Computed values

When Ta4FeGe (space group P4/mcc) is calculated with r2SCAN, the electron occupation of the 5d subshell per tantalum atom is 4.0, the centroid of the occupied Ta 5d PDOS (EF = 0) is -2.26 eV, the electron occupation of the 3d subshell per iron atom is 6.8, the centroid of the occupied Fe 3d PDOS (EF = 0) is -2.50 eV, the electron occupation of the 4s subshell per germanium atom is 1.2 and the centroid of the occupied Ge 4s PDOS (EF = 0) is -9.91 eV. We ran r2SCAN on CaNiAs (space group I41md) and found that its electron occupation of the 3d subshell per nickel atom is 9.0, its centroid of the occupied Ni 3d PDOS (EF = 0) is -1.64 eV, its electron occupation of the 4s subshell per arsenic atom is 1.7, its centroid of the occupied As 4s PDOS (EF = 0) is -11.27 eV, its electron occupation of the 4p subshell per arsenic atom is 4.4 and its centroid of the occupied As 4p PDOS (EF = 0) is -3.28 eV. When KZn(HSO₄)(SO₄)·2H₂O (space group P1, No. 1) is calculated with r2SCAN, the electron occupation of the 3p subshell per potassium atom is 6.0, the centroid of the occupied K 3p PDOS (E_VBM = 0) is -10.95 eV, the electron occupation of the 3d subshell per zinc atom is 10, the centroid of the occupied Zn 3d PDOS (E_VBM = 0) is -3.61 eV, the electron occupation of the 1s subshell per hydrogen atom is 0.4 and the centroid of the occupied H 1s PDOS (E_VBM = 0) is -7.32 eV. We ran r²SCAN+rVV10 on PtGeSe₄ (space group C2/m, No. 12) and found that its electron occupation of the 5d subshell per platinum atom is 8.4, its centroid of the occupied Pt 5d PDOS (E_VBM = 0) is -4.29 eV, its electron occupation of the 4s subshell per germanium atom is 1.4, its centroid of the occupied Ge 4s PDOS (E_VBM = 0) is -9.14 eV, its electron occupation of the 4p subshell per germanium atom is 2.3 and its electron occupation of the 4p subshell per selenium atom is 4.3. When ZrFe₄Ge₂ (space group Pnnm, No. 58) is calculated with r2SCAN, the electron occupation of the 4p subshell per germanium atom is 3.4 and the centroid of the occupied Ge 4p PDOS (EF = 0) is -3.87 eV. We ran r2SCAN on Hf3SnO8 (space group P2) and found that its electron occupation of the 2p subshell per oxygen atom is 5.0 and its centroid of the occupied O 2p PDOS (E_VBM = 0) is -1.99 eV. When DyPt₄In (space group F4̄3m, No. 216) is calculated with r2SCAN, the electron occupation of the 5d subshell per dysprosium atom is 2.2, the centroid of the occupied Dy 5d PDOS (EF = 0) is -3.52 eV, the electron occupation of the 5d subshell per platinum atom is 8.9, the centroid of the occupied Pt 5d PDOS (EF = 0) is -3.55 eV, the electron occupation of the 5s subshell per indium atom is 1.3 and the centroid of the occupied In 5s PDOS (EF = 0) is -5.63 eV. We ran r²SCAN+U on SrYPuO₆ (space group P3̄1c, No. 163) and found that its electron occupation of the 4d subshell per yttrium atom is 1.1, its centroid of the occupied Y 4d PDOS (E_VBM = 0) is -2.16 eV, its electron occupation of the 6d subshell per plutonium atom is 1.6, its centroid of the occupied Pu 6d PDOS (E_VBM = 0) is -3.07 eV, its electron occupation of the 5f subshell per plutonium atom is 4.7 and its centroid of the occupied Pu 5f PDOS (E_VBM = 0) is -1.72 eV. We ran r2SCAN on SrRuIrGe2 (space group I-4m2) and found that its electron occupation of the 4p subshell per germanium atom is 2.9 and its centroid of the occupied Ge 4p PDOS (EF = 0) is -3.51 eV. When MnFe₃Ga (space group P2₁/m, No. 11) is calculated with r2SCAN, the electron occupation of the 3d subshell per manganese atom is 5.7, the centroid of the occupied Mn 3d PDOS (EF = 0) is -2.19 eV, the electron occupation of the 3d subshell per iron atom is 6.8, the centroid of the occupied Fe 3d PDOS (EF = 0) is -2.51 eV, the electron occupation of the 4s subshell per gallium atom is 1.3 and the centroid of the occupied Ga 4s PDOS (EF = 0) is -7.48 eV. When LaRh₆Si₃Sb (space group P6̄m2, No. 187) is calculated with r2SCAN, the electron occupation of the 5d subshell per lanthanum atom is 2.2, the centroid of the occupied La 5d PDOS (EF = 0) is -3.10 eV, the electron occupation of the 4f subshell per lanthanum atom is 0.2, the centroid of the occupied La 4f PDOS (EF = 0) is -2.11 eV, the electron occupation of the 4d subshell per rhodium atom is 8.4 and the centroid of the occupied Rh 4d PDOS (EF = 0) is -2.93 eV. When Ba₃Ga₂Si₃ (space group Cmcm, No. 63) is calculated with r2SCAN, the electron occupation of the 5p subshell per barium atom is 6.0, the centroid of the occupied Ba 5p PDOS (EF = 0) is -13.81 eV, the electron occupation of the 4s subshell per gallium atom is 1.2, the centroid of the occupied Ga 4s PDOS (EF = 0) is -6.86 eV, the electron occupation of the 4p subshell per gallium atom is 2.7 and the centroid of the occupied Ga 4p PDOS (EF = 0) is -2.84 eV.